TiNb2Ru3 in P4/mmm, (110) surface, 8.6 Å film; r2SCAN meta-GGA; E_surf: 2.38 J m⁻²
AuNi₂Zr₂ in #127; HSE12s; calculated electronic band gap: 0.00 eV
BiCuSe₃Sn in #11, neutral Cu antisite on the Sn site (Cu_Sn), 24-atom cell, from the pure elements; DFT (PBEsol) (remark: doubtful); defect formation enthalpy ΔH_f: 1.35 eV
BrH₃O, neutral O-site vacancy (V_O) in a sheet, 35-atom cell, from the pure elements; r2SCAN meta-GGA; defect formation enthalpy ΔH_f: 4.66 eV
InPt₅(010) slab in #65, 17.9 Å film; optB88-vdW (remark: doubtful: it includes the strain energy of another functional's geometry); E_surf: 2.09 J m⁻²
Cu2ZnGeS3Te in Cm, neutral Zn vacancy, 32-atom cell, from the pure elements; DFT (PBEsol); defect formation enthalpy ΔH_f: 1.46 eV
Mg6ZnAl in P-6m2, Hg substituting for Al, 1 in 6; optPBE-vdW (remark: doubtful: it includes the strain energy of another functional's geometry); substitution energy: -0.47 eV
Cl₃HfK in #194; r2SCAN meta-GGA (remark: doubtful); DOS within ~0.4 eV of E_F: 0.335 states/eV per atom
Ag2TlAsS4 in I222, (001) surface, 12.1 Å film; DFT (PBEsol); ionization potential (IP): 5.20 eV
Ag₂CdGeS₄ in #31, Bi on the Ge site (Bi_Ge), 1 in 4; DFT (PBEsol); substitution energy: 1.50 eV
Ag₂Sr₃ in #148; DFT-LDA; DOS within ~0.4 eV of E_F: 0.739 states/eV per atom
As₂HfMnO₈ in #119, neutral O-site vacancy (V_O) (2-fold site), 36-atom cell; r2SCAN+rVV10 (remark: not the ground state); calculated largest gap near E_F: 1.870 eV; calculated gap between the highest occupied and lowest unoccupied levels: 1.870 eV